Calculated properties

Formula; Space group; Case; Theory; Zero-phonon line energy E_ZPL for capture of a hole by the defect with charge -2 [eV]; E_rel (h⁺ capture at q = -2) [eV]; Mean phonon energy of the q → q + 1 hole-capture transition with q = -2 [meV]; Lower bound to the Huang-Rhys S factor for hole capture at a centre in charge state -2; ΔEb (classical, nonradiative hole capture, q = -2) [eV]; Peak photon energy emitted if hole capture by the -2 charge state is radiative [eV]
Sn2P2Se6; #14; vacancy on the selenium sublattice, site 4e at 0.1 0.19 0.94; r²SCAN+rVV10 with HSE06 band edges; 1.11; 0.42; 19; 21.6; 0.29; 0.69